Computed values

With HSE06 on r2SCAN geometries, we obtain for an O atom (bonded to 2 In and 2 Ga; 3.59 Å from the defect) at interstitial H (charge -1; as H on metal; nearest metals Ga at 1.7 Å, Zn at 1.7 Å, Zn at 2.7 Å, Ga at 3.3 Å and Ga at 3.3 Å) in amorphous InGaZnO4 (remark: such values missed their lab check; a learned potential made the glass; usually not the lowest form at this charge; includes a lasting rearrangement of the glass) an oxygen-17 quadrupolar coupling C_Q of 2.71 MHz.
With hybrid DFT (HSE06), we obtain for a Si dangling bond (backed by three O) with added OH near the interface of SiO2 on Si(001) (model 2) (2.6 Å into the amorphous SiO2 from interface 1) (remark: one site in one model; the site was built around H, so may be tight; a lower structure may be missing; its depth differs with its charge; not checked against measurements) an energy released on binding a free OH radical (positive if bound), charge 0 throughout of 5.90 eV, a binding energy of OH relative to the free radical (positive = bound), Fermi energy at the Si gap centre of 5.90 eV and an E_b (>0 bound, free OH radical reference) with E_F at the CBM of Si of 5.90 eV.